At the r2SCAN level, ErLuIn (P6₃/mmc, #194) shows an E_f of -0.44 eV atom⁻¹.

At the r2SCAN+rVV10 level, LaPd₂GeSb (P4/nmm, #129) shows an E_f of -0.96 eV atom⁻¹.